With r2SCAN, we obtain for SrAu2Zn [No. 62] a ħω_p of 4.35 eV, a root mean square (RMS) electron velocity on the Fermi surface of 6.16 ×10⁵ m/s, a ρλ of 17.1 ×10⁻¹⁶ Ω m², a min. plasma freq. of 3.51 eV, a maximum plasma energy ħω_p of 5.53 eV and a product of bulk resistivity and mean free path (ρ_0λ) along the optimal axis of 10.7 ×10⁻¹⁶ Ω m².